First-principles data

GGA-PBEsol run on monoclinic AlInN₃Y (P2₁, #4) (remark: doubtful) finished: direction-averaged hole mass mh (harmonic mean) = 1.881 m_0
GGA-PBEsol run on orthorhombic O₈SiZr₃ (Pmmm, #47), in the Zr₃TiO₈ lattice finished: direction-averaged hole mass mh (harmonic mean) = 0.983 m_0